DFT results

| formula | space group | case | method | result |
|---|---|---|---|---|
| Ta2Ru | I4/mmm, #139 | - | DFT (PBEsol) | lowest optical-branch frequency at the BZ center (negative for an imaginary mode) 148.2 cm^-1; ρ_ph(300 K) in the ab plane 45.81 micro-ohm cm; phonon contribution to the c-axis resistivity at 300 K 64.91 micro-ohm cm; total EPC strength λ 1.732; electronic mean free path at T = 300 K 2.800 nm |
| AgCuAl6 | Fm-3m, #225 | - | DFT-LDA | lowest optical-branch frequency at the BZ center (negative for an imaginary mode) 67.05 cm^-1 |
| ZrSn2S2Se4 | P3m1, #156 | ε_[0001] = +1.2%, uniaxial | r2SCAN+D3(BJ) | lowest optical-branch frequency at the BZ center (negative for an imaginary mode) 18.55 cm^-1 |
| Ti3CoIr2Al6 | Cmmm, #65 | at 5 gigapascals | PET-OMAD-S (machine-learned potential) | lowest optical-branch frequency at the BZ center (negative for an imaginary mode) 107.3 cm^-1 |
| delta-Pd2Al3 | P-3m1 | at 1.5 GPa | PET-OMAD-S (machine-learned potential) | lowest optical-branch frequency at the BZ center (negative for an imaginary mode) 149.1 cm^-1 |
| ordered Mg0.8Zn0.2S | I-4m2, #119 | - | SevenNet-0 (machine-learned potential) | lowest optical-branch frequency at the BZ center (negative for an imaginary mode) 72.21 cm^-1 |
| NbNi4Ga | C2/m | +1% biaxial strain in the (010) plane | DFT (PBEsol) | lowest optical-branch frequency at the BZ center (negative for an imaginary mode) 112.1 cm^-1 |
| B1 gallium mononitride | - | (110)-plane biaxial strain: +4.5%, cell clamped out of plane | DFT-LDA | lowest optical-branch frequency at the BZ center (negative for an imaginary mode) -151.6 cm^-1 |
| AuNCO | Cmcm, #63 | - | r2SCAN+D3(BJ) | lowest optical-branch frequency at the BZ center (negative for an imaginary mode) 23.68 cm^-1 |
| M'-type yttrium orthotantalate | - | shear strain of +3% between the [010] and [100] directions | DFT (r2SCAN) | lowest optical-branch frequency at the BZ center (negative for an imaginary mode) 118.1 cm^-1 |
| cubic tantalum(IV) carbide | - | ε_[111] = +1.5%, uniaxial | DFT-LDA | lowest optical-branch frequency at the BZ center (negative for an imaginary mode) 561.0 cm^-1 |
| stannite Ag2CdSnSe4 | - | - | DFT (PBEsol) | lowest optical-branch frequency at the BZ center (negative for an imaginary mode) 27.77 cm^-1 |